Simulation summary

Crystal & Case & Theory & Remark & Result \\
\hline
clean TiN(100) surface & tricarbonyl(trimethylenemethane)ruthenium adsorbed on a full inhibitor layer of 3-hexyne (bound by hexyne → C6H9* + ½ H2; 2.8 per nm²), 1.78 nm² periodic slab, gas held at 10 Pa & transition-state theory on optB88-vdW//r2SCAN+rVV10 & not checked against measurements; its electronic state is in doubt; with estimated vibrations & common logarithm of the fraction of sites occupied by the intact molecule at equilibrium at 250 °C, disregarding reactions -8.7 \\
a-SiO$_{2}$ with an OH site density of 4.1 sites/nm² & MoO2Cl2 adsorbed on a full inhibitor layer of tris(dimethylamino)(methyl)silane (bound by SiMe(NMe2)3 + H* → SiC5H15N2* + C2H7N; 1.4 per nm²), less one molecule per cell,, 1.45 nm² periodic slab, gas held at 10 Pa & transition-state theory on HSE06-D3(BJ)//r2SCAN+rVV10 & not checked against measurements; one patch of a glass that a learned potential made; the slab has a lower form; with estimated vibrations & common logarithm of the fraction of sites occupied by the intact molecule at equilibrium at 400 °C, disregarding reactions -6.9 \\